First-principles data

| crystal | space group | theory | remark | result |
|---|---|---|---|---|
| P63/mmc V2AlC(0001) on Ibam V6Si5(010) | - | r2SCAN+rVV10 | - | work of separation W_sep 5.25 J m-2; minimum interfacial distance 2.39 Å; Φ(V2AlC) − Φ(V6Si5) 0.0732 eV |
| Hf5Te4(100)/polar orthorhombic ZrO2(100) interface | - | r2SCAN+rVV10 | - | minimum interfacial distance 2.08 Å; interfacial dipole energy -0.820 eV |
| Nb4AlC3(0001)/α-W(110) interface | - | r2SCAN+rVV10 | - | work of separation W_sep 5.26 J m-2; minimum interfacial distance 2.67 Å; Φ(Nb4AlC3) − Φ(W) -0.388 eV |
| monoclinic AlNbO4 | C2/m | DFT (r2SCAN) | - | formation enthalpy -3.09 eV/atom |
| Fm-3m Rh(111) on Imm2 Cu2GeTe3(101) | - | r2SCAN+rVV10 | - | work of separation W_sep 2.50 J m-2; minimum interfacial distance 2.36 Å; Φ(Rh) − Φ(Cu2GeTe3) 0.541 eV |
| C2/c MgGeO3(11-1) on Pnma YCuS2(100) | - | r2SCAN+rVV10 with HSE06 band edges | - | valence band step from YCuS2 to MgGeO3 -2.73 eV; conduction band step from YCuS2 to MgGeO3 -0.795 eV |
| Ca3WO6(001)/InGa3N4(010) [wurtzite (11-20)] interface | - | r2SCAN+rVV10 | - | work of separation W_sep 2.30 J m-2; minimum interfacial distance 1.94 Å; interfacial dipole energy -2.67 eV |
| CuSe2(010)/RbSmS2(10-14) interface | - | r2SCAN+rVV10 | - | minimum interfacial distance 3.00 Å; interfacial dipole energy 0.808 eV |
| NaErS2(10-14)/Ag2BaS2(0001) interface, coincidence cell 3 | - | r2SCAN+rVV10 | - | work of separation W_sep 0.827 J m-2; minimum interfacial distance 2.54 Å; interfacial dipole energy -0.269 eV |
| PtSe2(0001)/Rh(100) interface | - | r2SCAN+rVV10 | - | work of separation W_sep 2.12 J m-2; minimum interfacial distance 2.37 Å; Φ(PtSe2) − Φ(Rh) -0.235 eV |
| WC(10-10)/SrZn2P2(0001) interface, coincidence cell 2 | - | r2SCAN+rVV10 | this method failed a lab check: work of separation | work of separation W_sep 1.59 J m-2 |
| junction between GaAs and In0.1875Al0.375Ga0.4375As (substrate: GaAs(001)) | - | HSE06 + SOC | - | conduction band step from GaAs to In0.1875Al0.375Ga0.4375As 0.160 eV; valence band step from In0.1875Al0.375Ga0.4375As to GaAs 0.136 eV; theoretical band gap Eg of GaAs 1.30 eV; theoretical band gap Eg of In0.1875Al0.375Ga0.4375As 1.60 eV |
| P63/mmc Zr3Al3C5(0001) on I-42d MgSiAs2(100) | - | r2SCAN+rVV10 | - | minimum interfacial distance 2.05 Å; interfacial dipole energy -1.30 eV |
| monoclinic calcium gallium oxide CaGa4O7 (111) surface | C2/c | DFT (r2SCAN) | - | γ_surf 1.09 J m-2 |
| Mo(110)/NiGe(101) interface, coincidence cell 3 | - | r2SCAN+rVV10 | - | work of separation W_sep 4.09 J m-2; minimum interfacial distance 2.44 Å; Φ(Mo) − Φ(NiGe) 0.101 eV |
| P63/mmc Mg(10-11) on P42/mnm MnO2(110) | - | r2SCAN+rVV10 | this method failed a lab check: work of separation | work of separation W_sep 4.31 J m-2 |
| orthorhombic perovskite BaTiO3(100)/PbS(100) interface | - | r2SCAN+rVV10 | - | work of separation W_sep 1.39 J m-2; minimum interfacial distance 2.53 Å; interfacial dipole energy 0.367 eV |
| Ag(111)/C-terminated Ti3AlC(001) | - | r2SCAN+rVV10 | - | work of separation W_sep 2.03 J m-2; work of adhesion (capped at twice the metal surface energy) 2.03 J m-2; θc 50.1 deg; equilibrium interfacial distance d0 2.25 Å |
| WSi2(001)/LaSb(100) interface | - | r2SCAN+rVV10 | - | work of separation W_sep 1.86 J m-2; minimum interfacial distance 3.07 Å; Φ(WSi2) − Φ(LaSb) 0.687 eV |
| amorphous SiO2/HfO2 with a mixed-oxide dipole layer (75% Ga, 25% Ce) | - | DFT (r2SCAN) | a learned potential made the glass | ΔVth -0.207 V; thickness added by the inserted layer 2.32 Å; energy per cation relative to the crystalline oxide 0.361 eV |
| Ga2AsP(001) [zincblende (100)]/SrWO4(001) interface | - | r2SCAN+rVV10 | - | work of separation W_sep 0.876 J m-2; minimum interfacial distance 2.07 Å; interfacial dipole energy 1.18 eV |
| HfC(100)/NaBr(100) interface | - | r2SCAN+rVV10 | this method failed a lab check: work of separation | work of separation W_sep 0.359 J m-2 |
| Fm-3m K2O(110) on I-42m Cu2CdGeTe4(001) | - | r2SCAN+rVV10 | - | work of separation W_sep 0.850 J m-2; minimum interfacial distance 1.84 Å; interfacial dipole energy -2.57 eV |
| HfNCl/GeSe heterobilayer | - | HSE06 with r2SCAN's spin-orbit shift | - | theoretical band gap Eg of GeSe 1.82 eV; theoretical band gap Eg of HfNCl 3.37 eV |